Calculated properties

Within MACE-MPA-0 (machine-learned potential), La₄HfZr₂O₁₂ (No. 148) is found to have a Hill-averaged shear modulus GH of 68.17 GPa, a polycrystalline Young's modulus (Hill) of 175.8 GPa, an elastic constant C11 of 280.6 GPa, an elastic constant C12 of 134.1 GPa, an elastic constant C13 of 89.65 GPa and an elastic constant C33 of 149.2 GPa.
Within rVV10, ordered GeS₀.₅Se₀.₅ (No. 11) is found to have a Hill-averaged shear modulus GH of 16.77 GPa, a polycrystalline Young's modulus (Hill) of 42.42 GPa, a VRH Poisson's ratio of 0.265 and a reciprocal of the direction-averaged inverse hole effective mass of 0.561 m₀.
Cr₃Mo (No. 225) was studied in MACE-MPA-0 (machine-learned potential), where its Hill-averaged shear modulus GH equals 110.9 GPa, its polycrystalline Young's modulus (Hill) equals 291.0 GPa, its maximum phonon frequency at Γ (simulation cell) equals 291.0 cm^-1, its ΔE_mix vs. Im3̄m Cr and Im3̄m Mo equals 74.40 meV atom⁻¹, its VRH Poisson's ratio equals 0.312 and its polycrystalline longitudinal sound velocity equals 7.091 km/s.
Nb₂TiMoS₈ (No. 6) was studied in PET-MAD-S 1.6 (machine-learned potential), where its Hill-averaged shear modulus GH equals 63.97 GPa, its polycrystalline Young's modulus (Hill) equals 149.7 GPa, its maximum phonon frequency at Γ (simulation cell) equals 446.6 cm^-1, its VRH Poisson's ratio equals 0.170, its polycrystalline longitudinal sound velocity equals 6.149 km/s and its S-wave velocity of the polycrystalline material equals 3.878 km/s.
Within PET-OMat-S (machine-learned potential), Fe3PtPd2 (P4/mmm) is found to have a Hill-averaged shear modulus GH of 79.74 GPa, a polycrystalline Young's modulus (Hill) of 204.1 GPa, an elastic constant C11 of 286.1 GPa, an elastic constant C12 of 38.11 GPa, an elastic constant C13 of 124.2 GPa and an elastic constant C33 of 252.8 GPa.
TiWTa₄Al₁₈ (No. 65) was studied in PET-OMat-S (machine-learned potential), where its Hill-averaged shear modulus GH equals 86.14 GPa, its polycrystalline Young's modulus (Hill) equals 211.3 GPa, its maximum phonon frequency at Γ (simulation cell) equals 386.2 cm^-1 and its ΔE_mix vs. Fmmm TiTa₂Al₉ and Fmmm WTa₂Al₉ equals -0.996 meV atom⁻¹.
PbSiGe6 (Amm2) was studied in SevenNet-0 (machine-learned potential), where its Hill-averaged shear modulus GH equals 11.07 GPa, its polycrystalline Young's modulus (Hill) equals 30.80 GPa, its maximum phonon frequency at Γ (simulation cell) equals 315.4 cm^-1, its ΔE_mix vs. Cmcm SiGe₃ and Cmcm PbGe₃ equals 47.06 meV atom⁻¹, its VRH Poisson's ratio equals 0.391 and its polycrystalline longitudinal sound velocity equals 3.380 km/s.
Within PET-OMAD-S (machine-learned potential), TaNbN (No. 156) is found to have a Hill-averaged shear modulus GH of 88.68 GPa, a polycrystalline Young's modulus (Hill) of 237.4 GPa, an elastic constant C11 of 381.6 GPa, an elastic constant C12 of 150.1 GPa, an elastic constant C13 of 188.8 GPa and an elastic constant C33 of 395.7 GPa.
HfMoAs4 (Cm) was studied in DFT-PBEsol, where its Hill-averaged shear modulus GH equals 86.57 GPa, its polycrystalline Young's modulus (Hill) equals 213.0 GPa, its VRH Poisson's ratio equals 0.230, its polycrystalline longitudinal sound velocity equals 5.279 km/s, its S-wave velocity of the polycrystalline material equals 3.125 km/s and its Debye temperature from elastic wave velocities equals 393.8 K.
Within r²SCAN+D3(BJ), Hf₃SSe₅ (No. 8) is found to have a Hill-averaged shear modulus GH of 24.67 GPa, a polycrystalline Young's modulus (Hill) of 59.82 GPa and a VRH Poisson's ratio of 0.212.
WHfS4 (Imma) was studied in PET-OMAD-S (machine-learned potential), where its Hill-averaged shear modulus GH equals 32.81 GPa, its polycrystalline Young's modulus (Hill) equals 83.27 GPa and its maximum phonon frequency at Γ (simulation cell) equals 361.9 cm^-1.
Within SevenNet-l3i5 (machine-learned potential), InGaAl₂O₆ (No. 146) is found to have a Hill-averaged shear modulus GH of 98.63 GPa, a polycrystalline Young's modulus (Hill) of 252.8 GPa, an elastic constant C11 of 367.5 GPa, an elastic constant C12 of 155.2 GPa, an elastic constant C13 of 100.7 GPa and an elastic constant C33 of 306.8 GPa.